According to DFT-r2SCAN, strontium lanthanum titanium nitride (SrLa2TiN4) (Cmcm, #63) has a Ti–N nearest-neighbor distance of 1.87 Å, a La–N nearest-neighbor distance of 2.48 Å and a Sr–N nearest-neighbor distance of 2.87 Å.
According to r2SCAN+rVV10, rhodium gold antimonide (RhAuSb6) (C2/m, #12) has a Rh–Sb nearest-neighbor distance of 2.62 Å and an Au–Sb nearest-neighbor distance of 2.74 Å.